Simulation summary

| Compound | System | Theory | Remark | Apparent activation energy relative to the gas-phase reactant [eV] |
|---|---|---|---|---|
| reaction AlH3(N(CH3)3)* → AlH3* + N(CH3)3* on Ir(111) precovered with 2.5 Me-amd per nm² | 1.61 nm² cell, Me-amd: N,N'-dimethylacetamidinate | r2SCAN+rVV10//rev-vdW-DF2 | the same calculation in rev-vdW-DF2 missed its lab check on clean surfaces' barriers; the barrier may be too high, as the path starts above the reactants' lowest state | -2.56 |
| HCHO* → HCO* + H* step on ruthenium(0001) carrying 1.9 preadsorbed 1,3-cyclohexadiene (chd) molecules per nm² | 1.59 nm² cell, chd: 1,3-cyclohexadiene | optB88-vdW//rev-vdW-DF2 | the same calculation in rev-vdW-DF2 missed its lab check on clean surfaces' barriers; any barrier to entering the layer is left out | -1.30 |